DFT results

crystal	symmetry	case	experimental value	theory	remark	result
AlAgSe2(11-20) surface	#166	5.6 Å thin film	bulk AlAgSe2 (chalcopyrite, I-42d): band gap = 2.55 eV	DFT-HSE06	-	calculated band gap 2.2 eV
GeAs2Te4	R-3m	Bi substituting for As, 7.14% Bi	-	DFT (LDA)	doubtful: a reported test of magnetic order or of stability may not show what is said of it	calculated largest gap near E_F 0.331 eV; calculated ε(lowest unoccupied) − ε(highest occupied) 0.331 eV
InBi2Sb3Te9	#156	cadmium at the bismuth position (site 1 of 2), substituted fraction x = 1/6	-	r²SCAN+D3(BJ)	-	lattice parameter a 4.297 angstrom; c lattice constant 30.81 angstrom; average distance from the impurity site to the 6 nearest atoms 3.063 angstrom; per-atom volume change ΔV/V_0 -1.312 %
NiTaP(100) surface	#62	6.0 Å thin film	-	DFT-HSE06	-	density of states within about 0.2 eV of the Fermi energy 0.387 states/eV per atom
In3PdRh2Mg3	#189	neutral magnesium antisite on the indium site, 27-atom simulation cell	-	HISS	-	density of states within about 0.4 eV of the Fermi energy 0.330 states/eV per atom
Zr3Se4	-	film, in (001) orientation,, roughly 12 angstroms thick	-	DFT-PBEsol	-	lattice parameter a 3.601 angstrom; lattice constant b 14.46 angstrom; mean nearest-neighbour distance 2.600 angstrom; thickness between the outermost atoms 10.96 angstrom
ZnAuCaSr(010) surface	#38	4.3 Å thin film	-	DFT-PBEsol	-	density of states within about 0.2 eV of the Fermi energy 0.744 states/eV per atom
IrNb	#51	titanium at the niobium position (site 2 of 2), substituted fraction x = 1/12	-	DFT-r2SCAN	-	density of states within about 0.4 eV of the Fermi energy 0.817 states/eV per atom